Calculated properties

## As<sub>3</sub>Te<sub>4</sub> in R-3m, No. 166, start: r²SCAN
G0W0 from r2SCAN results
G0W0 quasiparticle lifetime of electrons 2 eV above the Fermi level: 6.9 fs
G₀W₀ IMFP for 2 eV electrons: 6.9 nm
inelastic lifetime τ of 2 eV holes in the G0W0 approximation: 12.5 fs
inelastic mean free path (IMFP) of 2 eV holes from G₀W₀: 12.7 nm
G₀W₀ IMFP for 5 eV electrons: 2.3 nm

## TaF<sub>3</sub> in Immm, No. 71, start: r²SCAN
G0W0 from r2SCAN results
G0W0 quasiparticle lifetime of electrons 2 eV above the Fermi level: 1.5 fs
G₀W₀ IMFP for 2 eV electrons: 1.1 nm
inelastic lifetime τ of 2 eV holes in the G0W0 approximation: 1.3 fs
inelastic mean free path (IMFP) of 2 eV holes from G₀W₀: 0.9 nm
G₀W₀ IMFP for 5 eV electrons: 0.4 nm

## Sr<sub>2</sub>BaCs in Fm-3m, No. 225, start: r²SCAN
G0W0 from r2SCAN results
G0W0 quasiparticle lifetime of electrons 2 eV above the Fermi level: 2.1 fs
G₀W₀ IMFP for 2 eV electrons: 0.7 nm
inelastic lifetime τ of 2 eV holes in the G0W0 approximation: 1.0 fs
inelastic mean free path (IMFP) of 2 eV holes from G₀W₀: 0.5 nm
G₀W₀ IMFP for 5 eV electrons: 0.2 nm

## Ba4Pt in Cmmm, start: r²SCAN
G0W0 from r2SCAN results
G0W0 quasiparticle lifetime of electrons 2 eV above the Fermi level: 2.6 fs
G₀W₀ IMFP for 2 eV electrons: 0.8 nm
inelastic lifetime τ of 2 eV holes in the G0W0 approximation: 1.3 fs
inelastic mean free path (IMFP) of 2 eV holes from G₀W₀: 0.3 nm
G₀W₀ IMFP for 5 eV electrons: 0.3 nm

## Au5Si3 in Pnc2, start: r²SCAN
G0W0 from r2SCAN results
G0W0 quasiparticle lifetime of electrons 2 eV above the Fermi level: 12.3 fs
G₀W₀ IMFP for 2 eV electrons: 7.4 nm
inelastic lifetime τ of 2 eV holes in the G0W0 approximation: 9.3 fs
inelastic mean free path (IMFP) of 2 eV holes from G₀W₀: 4.2 nm
G₀W₀ IMFP for 5 eV electrons: 1.4 nm

## Mo<sub>2</sub>O in I4<sub>1</sub>/amd, No. 141
G0W0 from r2SCAN results
G0W0 quasiparticle lifetime of electrons 2 eV above the Fermi level: 3.9 fs
G₀W₀ IMFP for 2 eV electrons: 1.2 nm
G₀W₀ IMFP for 5 eV electrons: 0.6 nm
inelastic lifetime τ of 2 eV holes in the G0W0 approximation: 5.0 fs
inelastic mean free path (IMFP) of 2 eV holes from G₀W₀: 2.0 nm

## MoON in Pmn21
G0W0 from r2SCAN results
G0W0 quasiparticle lifetime of electrons 2 eV above the Fermi level: 2.0 fs
G₀W₀ IMFP for 2 eV electrons: 0.6 nm
G₀W₀ IMFP for 5 eV electrons: 0.5 nm
inelastic lifetime τ of 2 eV holes in the G0W0 approximation: 6.3 fs
inelastic mean free path (IMFP) of 2 eV holes from G₀W₀: 2.1 nm

## NiAs-type BiPt
G0W0 from r2SCAN results
G0W0 quasiparticle lifetime of electrons 2 eV above the Fermi level: 9.9 fs
G₀W₀ IMFP for 2 eV electrons: 11.7 nm
G₀W₀ IMFP for 5 eV electrons: 1.9 nm
inelastic lifetime τ of 2 eV holes in the G0W0 approximation: 10.7 fs
inelastic mean free path (IMFP) of 2 eV holes from G₀W₀: 4.2 nm